formula	space group	case	measured	theory	remark	result
As1 B2 N1	#115	at 3 GPa	-	DFT (r2SCAN)	-	unit-cell parameter a 2.976 angstrom; cell parameter along the c axis 4.262 angstrom; density 4.863 g/cm³; average nearest-neighbor distance 1.774 angstrom; smallest first-neighbour distance of nitrogen 1.710 angstrom; longest N bond length in the first coordination shell 1.710 angstrom
rock-salt hafnium carbide	-	at 8 GPa	-	PET-OMAD-S (machine-learned potential)	without LO-TO splitting	ω_max(Γ) 432 1/cm
In2 Ti1	#139	-	-	DFT (PBE)	-	formation energy per atom 0.02 eV per atom
magnesium orthosilicate	#227	+1.6% isotropic strain within the (001) plane	unstrained Mg2SiO4 (forsterite, Pnma): band gap 8.4 eV (single crystal)	DFT (PBE)	-	calculated smallest valence-to-conduction band gap at the same k-point 4.802 eV
B2 RuTi	Pm-3m	-	-	PET-OMAD-S (machine-learned potential)	without LO-TO splitting	ω_max(Γ) 215 1/cm
L11 PtCu	-	+2% isotropic strain within the (0001) plane	-	DFT (r2SCAN)	without LO-TO splitting	ω_max(Γ) 242 1/cm
1T-palladium ditelluride	-	under uniaxial strain of -4.5% in the [11-20] direction	-	DFT (PBE)	-	mean density of states in a window of roughly ±0.2 eV centred on E_F 0.477 states/eV per atom; avg. Fermi velocity v_F 6.831 10⁵ m/s; strain energy 10.81 meV atom⁻¹; applied uniaxial stress (σ > 0 for tension) -2.905 GPa
Al2 N1 P1	#156	-	-	DFT (PBE)	-	C44 52.06 GPa; VRH Poisson's ratio 0.278; theoretical Vickers hardness (H_v, empirical model) 8.759 GPa; speed of sound (longitudinal, polycrystalline) 8.367 km/s; transverse sound velocity v_t of the polycrystalline aggregate 4.642 km/s; Debye temperature from elastic constants 620.6 K
CaTl	R-3m	-	-	DFT (PBEsol)	-	unit-cell parameter a 5.396 angstrom; cell parameter along the c axis 6.606 angstrom; density 7.310 g/cm³; average nearest-neighbor distance 3.303 angstrom; average distance between Tl and its 8 nearest neighbours 3.304 angstrom
C1 Ta1 Ti1	#156	-	-	PET-OMAD-S (machine-learned potential)	doubtful: the cell is unstable against strain in DFT	G_H 94.85 GPa; isotropic Young's modulus in the Voigt–Reuss–Hill (VRH) scheme 242.1 GPa; C11 377.7 GPa; C12 88.35 GPa; C13 91.59 GPa; C33 325.8 GPa
rock-salt barium sulfide	-	+1.5% isotropic strain within the (111) plane	unstrained BaS (rock salt, Fm-3m): band gap 3.8 eV (indirect)	PBE0	-	calculated bandgap energy 3.87 eV
theta-tantalum nitride	-	under uniaxial strain of +4.5% in the [0001] direction	unstrained TaN (WC type, P-6m2): a = 2.936, c = 2.886 Å; unstrained TaN (phase not stated): density 13800 kg/m³, or 13.8 g/cm³	DFT (r2SCAN)	-	unit-cell parameter a 2.916 angstrom; cell parameter along the c axis 3.014 angstrom; density 14.58 g/cm³; average nearest-neighbor distance 2.260 angstrom; smallest first-neighbour distance of tantalum 2.260 angstrom; longest Ta bond length in the first coordination shell 2.260 angstrom